DFT results

Q: What does PET-MAD-S 1.6 (machine-learned potential) give for CdHgSnGeAs4 [I-4]?
A: The formation energy is -0.1 eV/atom.

Q: What does r2SCAN+D3(BJ) give for AlBF8Mg [No. 8]?
A: The formation energy is -3.5 eV/atom.

Task: estimate the LDA result for AuCdGaLa [No. 216].
Answer: formation energy -0.5 eV/atom

Task: estimate the r2SCAN result for Ga2MgSr [No. 160].
Answer: formation energy -0.3 eV/atom

Task: estimate the PET-OMat-S+D3(BJ) (machine-learned potential) result for CaILiTe [No. 160].
Answer: formation energy -1.3 eV/atom

Task: estimate the LDA result for HfN6Ta5 [No. 187] (remark: doubtful: it includes the strain energy of another functional's geometry).
Answer: formation energy -1.8 eV/atom

Q: What does LAK give for Ag2AuY3 [No. 164]?
A: The formation energy is -0.4 eV/atom.

Task: estimate the BEEF-vdW result for Y4AsS3 [I4/mmm].
Answer: formation energy -1.9 eV/atom

Task: estimate the PET-OMat-S (machine-learned potential) result for MoPt5 [No. 65].
Answer: formation energy -0.2 eV/atom

Task: estimate the r2SCAN+rVV10 result for B6W2Y [No. 191].
Answer: formation energy -0.3 eV/atom

Task: estimate the TPSS result for CsNaO [No. 129].
Answer: formation energy -1.1 eV/atom

Q: What does PET-OMat-S (machine-learned potential) give for Al4CoPtRh2 [No. 166]?
A: The formation energy is -0.9 eV/atom.

Task: estimate the vdW-DF-C09 result for Fe2MnNZn [No. 123] (remark: doubtful: it includes the strain energy of another functional's geometry).
Answer: formation energy -0.3 eV/atom

Task: estimate the r2SCAN result for NTi3 [No. 167].
Answer: formation energy -1.1 eV/atom

Q: What does r2SCAN give for Ag2La2SiSn [No. 156]?
A: The formation energy is -0.6 eV/atom.

Q: What does r2SCAN give for Ag2HgGeTe4 [I-42m]?
A: The formation energy is -0.1 eV/atom.

Task: estimate the PBEsol result for K2NaS2SbSe2 [No. 42].
Answer: formation energy -0.8 eV/atom

Q: What does PET-MAD-S 1.6+D3(BJ) (machine-learned potential) give for FrLuSe2 [No. 166]?
A: The formation energy is -1.9 eV/atom.

Q: What does HSE06 give for CaAg2La [Fm-3m] (remark: doubtful: it includes the strain energy of another functional's geometry)?
A: The formation energy is -0.3 eV/atom.

Task: estimate the r2SCAN result for CFNaO3Sr [No. 187].
Answer: formation energy -2.5 eV/atom

Task: estimate the r2SCAN+rVV10+SOC result for Cd3Ga3S2Sb3Se [No. 8].
Answer: formation energy -0.5 eV/atom

Q: What does MACE-MPA-0 (machine-learned potential) give for GaRhV2 [No. 123]?
A: The formation energy is -0.4 eV/atom.

Q: What does PBEsol give for Cu2S3Si [No. 36]?
A: The formation energy is -0.5 eV/atom.

Q: What does MS0 give for CHf4O3 [No. 221]?
A: The formation energy is -1.9 eV/atom.

Task: estimate the LDA result for MgPd3Ti2 [No. 123] (remark: doubtful: it includes the strain energy of another functional's geometry).
Answer: formation energy -0.6 eV/atom

Task: estimate the PBEsol result for Co5Ta [No. 65].
Answer: formation energy -0.1 eV/atom

Q: What does r2SCAN+D3(BJ) give for La3CuSiSe7 [P63]?
A: The formation energy is -1.7 eV/atom.

Q: What does HSE06 give for HfPdNiGa [F-43m] (remark: doubtful: it includes the strain energy of another functional's geometry)?
A: The formation energy is -0.7 eV/atom.

Q: What does HSE06 give for MgV2O5 [Cmcm] (remark: doubtful: it includes the strain energy of another functional's geometry)?
A: The formation energy is -2.7 eV/atom.

Task: estimate the r2SCAN-L result for HfZrPtSe6 [P3m1] (remark: doubtful: it includes the strain energy of another functional's geometry).
Answer: formation energy -1.1 eV/atom

Q: What does SevenNet-l3i5 (machine-learned potential) give for Cu2GdMg [No. 225]?
A: The formation energy is -0.2 eV/atom.

Q: What does PET-OMAD-S (machine-learned potential) give for Nb3Pd [No. 223]?
A: The formation energy is -0.2 eV/atom.